Simulation summary

* Si dangling bond (back-bonded to two Ge and one O) near the HfO$_{2}$/SiO$_{2}$/Si$_{0.75}$Ge$_{0.25}$(001) interface with Si$_{0.75}$Ge$_{0.25}$ strained to Si, 0.4 Å into the Si0.75Ge0.25 from interface 4, the lower (001) face of Si0.75Ge0.25 against SiO2, total charge 0, reaction: Si-H + NH3 → Si-NH2 + H2: DFT-HSE06 (remark: one path at one site in one model; not checked against measurements) transition state (TS) energy with the non-interacting neutral passivated defect and NH$_{3}$ gas molecule as the reference 1.44 eV
* Si dangling bond back-bonded to two Si and one O near the interface of the HfO$_{2}$/SiO$_{2}$/Si(001) stack, 0.5 Å into the Si from interface 4, the lower (001) face of Si against SiO2, total charge 0, reaction: Si-H + NH3 → Si-NH2 + H2: HISS (remark: one path at one site in one model; not checked against measurements) transition state (TS) energy with the non-interacting neutral passivated defect and NH$_{3}$ gas molecule as the reference 1.44 eV